DFT results

Compound & Space group & Theory & Mass density [g cm⁻³] & Decomposition energy (negative if stable) [meV/atom] \\
\hline
Al$_{6}$Ni$_{2}$O$_{11}$ & #147 & r²SCAN+U & 4.58 & 50 \\
MnFeO$_{5}$P & #15 & r²SCAN+U & 4.01 & 34 \\